Simulation summary

Calculations on trigonal In2GaAsSb2 in P3m1, no. 156 (-1% uniaxial strain along [1-100]) with GGA-PBE yield an average lateral strain of 0.289 %.